DFT results

When AuAl2TiS5 (P3m1, no. 156) is calculated with r2SCAN+rVV10, the crystallographic density D_x is 4.42 g/cm3, the ΔE vs. competing phases is 101 meV per atom, the E_coh per atom is 4.62 eV atom⁻¹ and the electronic density of states at the Fermi level N(E_F) is 0.30 per eV per atom.
When Sr2MoO4 (I4/mmm) is calculated with HSE, the crystallographic density D_x is 5.62 g/cm3 and the ΔE vs. competing phases is -11 meV per atom.
When ordered CdTe0.25Se0.75 (Cm, no. 8) is calculated with r2SCAN+rVV10, the crystallographic density D_x is 5.66 g/cm3, the ΔE vs. competing phases is 10 meV per atom and the E_coh per atom is 2.65 eV atom⁻¹.
We ran r²SCAN on CeY2H6 (Immm, no. 71) and found that its crystallographic density D_x is 4.78 g/cm3, its ΔE vs. competing phases is 9 meV per atom, its E_coh per atom is 3.66 eV atom⁻¹ and its electronic density of states at the Fermi level N(E_F) is 0.26 per eV per atom.
When RbFeO2 (P21) is calculated with r2SCAN+U, the crystallographic density D_x is 3.80 g/cm3 and the ΔE vs. competing phases is 71 meV per atom.
When CoWBO6 (P321) is calculated with r2SCAN+U, the crystallographic density D_x is 6.33 g/cm3 and the ΔE vs. competing phases is 101 meV per atom.
When WN2O7 (P-1, no. 2) is calculated with r2SCAN+rVV10, the crystallographic density D_x is 4.15 g/cm3, the ΔE vs. competing phases is 31 meV per atom and the E_coh per atom is 4.84 eV atom⁻¹.
We ran r²SCAN on c-Zr3N4 (I-43d) and found that its crystallographic density D_x is 7.04 g/cm3, its ΔE vs. competing phases is 61 meV per atom and its E_coh per atom is 6.92 eV atom⁻¹. Experiment gives it a density of 7.15 g/cm³ (cubic (c-Zr3N4)).
We ran r2SCAN+rVV10 on Ga2Se (I4_1/amd, no. 141) and found that its crystallographic density D_x is 4.97 g/cm3, its ΔE vs. competing phases is 130 meV per atom, its E_coh per atom is 3.24 eV atom⁻¹ and its electronic density of states at the Fermi level N(E_F) is 0.13 per eV per atom. Experimentally, Ga2Se (phase not stated) has a density of 5.02 g/cm³.
When Fe3RuAl8 (P4_2/mnm, no. 136) is calculated with r²SCAN, the crystallographic density D_x is 5.18 g/cm3, the ΔE vs. competing phases is 16 meV per atom, the E_coh per atom is 4.45 eV atom⁻¹ and the electronic density of states at the Fermi level N(E_F) is 0.03 per eV per atom.
We ran r2SCAN+rVV10 on ordered Sn0.25Ge0.75Te (R3m, no. 160) and found that its crystallographic density D_x is 6.10 g/cm3, its ΔE vs. competing phases is 38 meV per atom and its E_coh per atom is 3.29 eV atom⁻¹.
When Ni2AlZr2N5 (P3m1, no. 156) is calculated with r²SCAN, the crystallographic density D_x is 5.04 g/cm3, the ΔE vs. competing phases is 306 meV per atom and the E_coh per atom is 5.69 eV atom⁻¹.
When NbCu4 (I4/m, no. 87) is calculated with r²SCAN, the crystallographic density D_x is 8.99 g/cm3, the ΔE vs. competing phases is 132 meV per atom, the E_coh per atom is 4.28 eV atom⁻¹ and the electronic density of states at the Fermi level N(E_F) is 0.63 per eV per atom.
We ran r2SCAN+rVV10 on CaMgO2 (C2/m, no. 12) and found that its crystallographic density D_x is 3.48 g/cm3, its ΔE vs. competing phases is 84 meV per atom and its E_coh per atom is 5.50 eV atom⁻¹.
We ran r²SCAN on Zn3WO5 (P3, no. 143) and found that its crystallographic density D_x is 7.51 g/cm3, its ΔE vs. competing phases is 107 meV per atom and its E_coh per atom is 4.65 eV atom⁻¹.
When Ba2CuZrN3 (Cmce, no. 64) is calculated with r²SCAN, the crystallographic density D_x is 5.77 g/cm3, the ΔE vs. competing phases is 41 meV per atom and the E_coh per atom is 5.05 eV atom⁻¹.
We ran r2SCAN+U on NiPd2F6 (Pbca, no. 61) and found that its crystallographic density D_x is 6.06 g/cm3 and its ΔE vs. competing phases is 19 meV per atom.
We ran r²SCAN on ErMn3B (P4mm) and found that its crystallographic density D_x is 7.83 g/cm3 and its electronic density of states at the Fermi level N(E_F) is 0.776 per eV per atom.
We ran r²SCAN on Na2Si (P3121) and found that its crystallographic density D_x is 1.32 g/cm3, its ΔE vs. competing phases is 195 meV per atom, its E_coh per atom is 2.13 eV atom⁻¹ and its electronic density of states at the Fermi level N(E_F) is 0.33 per eV per atom.
We ran r²SCAN on Ba2RuTaO6 (Fm-3m) and found that its crystallographic density D_x is 8.14 g/cm3, its ΔE vs. competing phases is 18 meV per atom and its E_coh per atom is 6.28 eV atom⁻¹.
When TiGeNbTe4 (Pm, no. 6) is calculated with r2SCAN+rVV10, the crystallographic density D_x is 6.61 g/cm3, the ΔE vs. competing phases is 92 meV per atom, the E_coh per atom is 4.22 eV atom⁻¹ and the electronic density of states at the Fermi level N(E_F) is 0.30 per eV per atom.
When Cd2BiBr (Pna2_1, no. 33) is calculated with r2SCAN+rVV10, the crystallographic density D_x is 6.12 g/cm3, the ΔE vs. competing phases is 133 meV per atom and the E_coh per atom is 1.93 eV atom⁻¹.
We ran r2SCAN+U+rVV10 on Fe2(SO4)2(OH)2·7H2O (P1, no. 1) and found that its crystallographic density D_x is 2.34 g/cm3 and its ΔE vs. competing phases is 18 meV per atom. As measured, Fe2(OH)2(SO4)2(H2O)7 (hohmannite, P-1) has a density of 2.2 g/cm³.
We ran r2SCAN+rVV10 on PdAs2S4 (Pca2_1, no. 29) and found that its crystallographic density D_x is 4.18 g/cm3, its ΔE vs. competing phases is 8 meV per atom and its E_coh per atom is 3.52 eV atom⁻¹.
When Sr3Nb2As4 (Pmn2_1, no. 31) is calculated with r²SCAN, the crystallographic density D_x is 5.17 g/cm3, the ΔE vs. competing phases is 88 meV per atom, the E_coh per atom is 4.32 eV atom⁻¹ and the electronic density of states at the Fermi level N(E_F) is 0.56 per eV per atom.
When ZrOSe (R-3m, no. 166) is calculated with r2SCAN+rVV10, the crystallographic density D_x is 5.73 g/cm3, the ΔE vs. competing phases is 55 meV per atom and the E_coh per atom is 6.47 eV atom⁻¹.
We ran r²SCAN on MnAs2O6 (P-31m, no. 162) and found that its crystallographic density D_x is 5.32 g/cm3, its ΔE vs. competing phases is -15 meV per atom and its E_coh per atom is 4.42 eV atom⁻¹.
We ran optB86b-vdW on 1T-NbS2 and found that its crystallographic density D_x is 4.57 g/cm3, its ΔE vs. competing phases is 35 meV per atom and its electronic density of states at the Fermi level N(E_F) is 0.59 per eV per atom. Experimentally, NbS2 (rhombohedral, R3m) has a density of 4.4 g/cm³ (298 K).
When Sr5VSb4 (P1) is calculated with r²SCAN, the crystallographic density D_x is 4.83 g/cm3, the ΔE vs. competing phases is 33 meV per atom and the E_coh per atom is 3.48 eV atom⁻¹.
We ran r2SCAN+U+rVV10 on CoO2 (Pnnm) and found that its crystallographic density D_x is 6.08 g/cm3 and its electronic density of states at the Fermi level N(E_F) is 0.017 per eV per atom.
When BaGa2GeTe5 (Pm, no. 6) is calculated with r²SCAN, the crystallographic density D_x is 4.86 g/cm3 and the E_coh per atom is 3.14 eV atom⁻¹.
We ran r2SCAN+U on TiReO4 (I41md) and found that its crystallographic density D_x is 7.59 g/cm3 and its ΔE vs. competing phases is 89 meV per atom.